Calculated properties

Compound & Space group & Case & Theory & Result \\
\hline
Li2MgSe2 & P42/nmc & bands: hse06, direction: fastest, kelvin: 300, field: 100, length: 50 & ensemble Monte Carlo (on r2SCAN's valleys corrected by HSE06) & peak drift velocity v$_p$ of electrons 1.42 10⁷ cm/s; field required for 90% of maximum electron velocity 120 kV/cm; relative decrease in electron velocity between the peak-velocity field and twice that field 12 %; electron drift velocity under an applied field of 100 kV/cm 1.20 10⁷ cm/s; average electron energy at 100 kV/cm 0.099 eV; average electron velocity over the first 50 nm at 100 kV/cm 1.15 10⁷ cm/s \\
KCdCl$_3$ & #62 & - & HSE06 & calculated minimum vertical gap between the valence and conduction bands 5.23 eV \\
Ru$_2$HfGa & #225 & - & r²SCAN & G 85 GPa; Young's modulus 224 GPa \\
Ga2SnS3 & P3m1 & - & r2SCAN+rVV10 & G 17 GPa; Young's modulus 42 GPa \\
Hf4CN3 & P63mc & - & r2SCAN, from the optical spectrum & plasma frequency of the conduction electrons 3.87 eV \\
KHf4N5 & R-3m & - & r²SCAN & total magnetic moment per atom 0.0 Bohr magnetons per atom \\
NaAlSn$_5$ & #1 & temperature: 900, bands: hse06, carriers: holes, doping: 19 & AMSET without the carriers' screening of phonons (r2SCAN's bands fitted to HSE06's, with spin-orbit coupling) & inverse hole lifetime due to polar phonons in the impurity-free crystal at 900 K 65.9 per ps; S (AMSET, p = 10¹⁹ cm⁻³, T = 900 K) 499 uV/K \\
Cu2SCl & P-3m1 & - & r2SCAN, from the optical spectrum & plasma frequency of the conduction electrons 2.52 eV \\
NiF$_2$ & #60 & (111) slab & r²SCAN & surface energy per unit area 0.8 J/m² \\
LiZrRhSn & F-43m & - & r2SCAN+rVV10 & B$_0$ 138 GPa \\
Pd$_3$SnO$_8$ & #10 & - & r²SCAN & atomic volume 13 Å3/atom \\
α-MoO$_3$ & #62 & - & r2SCAN+D4 & r2SCAN-BTE phonon thermal conductivity at 300 K, maximised over all directions 11.30 W/m·K \\
Fe$_5$AlS$_8$ & #166 & (01-12) slab & r²SCAN & surface energy per unit area 0.5 J/m² \\
InTe & #160 & - & r2SCAN+rVV10 with independent particles and HSE06's gap & polarization anisotropy of the absorption onset 1.05 eV; IPA optical dielectric constant 8.97; maximum theoretical power conversion efficiency (PCE) of a solar absorber layer 500 nm thick 24.0 %; α(589 nm) 2.52 per μm \\
CdV$_4$O$_{11}$ & #12 & - & r²SCAN & formation energy -2.4 eV atom⁻¹ \\
ordered Hf$_{0.5}$Zr$_{0.5}$O$_2$ & #65 & - & r²SCAN & ρ$_{calc}$ 7.26 g/cm^3; decomposition energy (negative if stable) 52 meV atom⁻¹; cohesive energy 7.62 eV atom⁻¹ \\